6H-Ru2NiBa3O9 was studied in DFT (r2SCAN), where its energy of formation equals -2.08 eV per atom.